Simulation summary

Ge5S7 [C2/m] was studied in vdW-DF-cx (remark: doubtful), where its density of states within about 0.4 eV of the Fermi energy equals 0.193 states/eV per atom.

Ru3Pt2Ag [Cm] was studied in GAM (remark: doubtful: it includes the strain energy of another functional's geometry), where its formation energy per atom equals 0.25 eV atom⁻¹.

Within HSE06+D3(BJ), Ti2Se3Te [P-6m2] (-1.2% uniaxial deformation along [0001]) is found to have a density of states within about 0.4 eV of the Fermi energy of 0.270 states/eV per atom.

Au8Ag [I4/mmm] (-0.5% uniaxial deformation along [110]) was studied in PET-OMat-S (machine-learned potential) (remark: doubtful: it relaxed to a cell whose proportions differ from the given one's by over 8%), where its V/N equals 18.0 Å3/atom.

InAlO3 [R3c] was studied in DFT-PBEsol, where its mean high-frequency relative permittivity equals 4.213, its polarization-averaged long-wavelength refractive index equals 2.053 and its linear birefringence (e-ray index minus o-ray index) equals -0.064.

C4H20B4Cl2N2O6 [P-1] was studied in HSEsol, where its calculated direct band gap equals 5.370 eV.

Within SevenNet-0 (machine-learned potential), Nb8Cu [I4/mmm] is found to have a V/N of 17.7 Å3/atom.

C3H9Br2IS [C2/c] was studied in DD-RSH-CAM, where its calculated band gap E_g equals 5.34 eV.

Tl2RbAsF6 [Fm-3m] was studied in evGW@r2SCAN, where its calculated band gap E_g equals 5.10 eV.

Within DFT-PBEsol, K2MgZrSe3S [P1] is found to have an electron band mass of 0.48 m_0.

chalcostibite CuSbS2 [Pnma] was studied in M06-2X, where its calculated direct band gap equals 4.300 eV. In the lab, CuSbS2 (Pnma) shows a smallest direct gap of 1.6 eV (300 K, optical absorption).

Within MS1, Co2NiPd [P4/nmm] is found to have a magnetic moment per atom of 1.15 μB/atom.

Within vdW-DF2, Zn5S3Se2 [R3m] (uniaxially strained by -2.25% along [0001], zero transverse strain) is found to have a calculated band gap E_g of 1.20 eV.

Within rigid-ion Morse (force field), LiNbO3-type ZnSnO3 [R3c] (+2.4% uniaxial strain along [1-100]) is found to have a strain-induced change in total energy of 4.735 meV atom⁻¹ and a uniaxial tensile stress (negative in compression) of 5.669 GPa.

Sc4AgGa2In [R-3m] (under an applied pressure of 8 GPa) was studied in DFT-PBEsol, where its V/N equals 18.0 Å3/atom.

fluorite-type silica was studied in DFT (LDA), where its relative energy vs. the C2/m polymorph equals 1039 meV atom⁻¹.

Within optPBE-vdW, Pb4SnSe2Te3 [R-3m] is found to have a V/N of 33.2 Å3/atom.

Within DFT-r2SCAN, CuCrTe2 [R-3m] (under an applied pressure of 6 GPa) (remark: doubtful: it relaxed to a cell whose proportions differ from the given one's by over 8%) is found to have a density of states within about 0.2 eV of the Fermi energy of 0.164 states/eV per atom, an avg. Fermi velocity v_F of 3.277 10⁵ m/s, a spin polarisation near the Fermi level of 86.11 % and a highest spin moment of any atom of 3.117 Bohr magnetons.

Within DFT-r2SCAN, LaAg7O12 [Im-3] is found to have a density of states within about 0.4 eV of the Fermi energy of 0.309 states/eV per atom.

Within DFT-r2SCAN, Ta3Mo4 [I4/mmm] is found to have a lattice constant a of 3.206 angstrom, a cell parameter along the c axis of 22.54 angstrom, a ρ_calc of 13.29 g/cm³, a mean nearest-neighbour distance of 2.756 angstrom and a closest interatomic contact involving molybdenum of 2.718 angstrom.

Within DFT-PBEsol, BaAuGa2 [Cmcm] (in the unit cell of BaCuGa2) is found to have a Θ_D (elastic) of 199.0 K.

LaNd2SnO [P4/mmm] was studied in DFT-r2SCAN (remark: doubtful: the cells may be in different spin or electronic states, so their differences needn't come from the stated change), where its density of states within about 0.2 eV of the Fermi energy equals 1.268 states/eV per atom, its spin polarisation near the Fermi level equals 67.53 % and its highest spin moment of any atom equals 3.201 Bohr magnetons.

Within PBEsol+D3(BJ), C34H16 [P2_1/c] ((001) biaxial strain, ε = -0.75%) is found to have a hole effective mass (harmonic mean over directions) of 2.934 m_0.

HfPd2In [P4/mmm] ((001) biaxial strain, ε = +1.6%) was studied in DFT-PBEsol, where its lowest zone-centre optic mode frequency (negative when imaginary) equals 85.51 cm⁻¹.